Computed values

| Crystal | Symmetry | System | Functional | Remark | Electronic DOS in a window of about ±0.2 eV centered on the Fermi energy [states/eV per atom] |
|---|---|---|---|---|---|
| trigonal NbV₃CN₃ | P3m1 | with the lattice vectors of NbMo₃CN₃ | OFR2 | doubtful: the cells may be in different spin or electronic states, so their differences needn't come from the stated change | 0.707 |
| orthorhombic AgGe₂As₃ | Imm2 | - | r²SCAN | - | 0.126 |